Simulation summary

Y6PtIn2 (space group P-62m) was studied in r²SCAN, where its saturation magnetization equals 0.14 T and its DOS spin polarization at EF equals 61 %.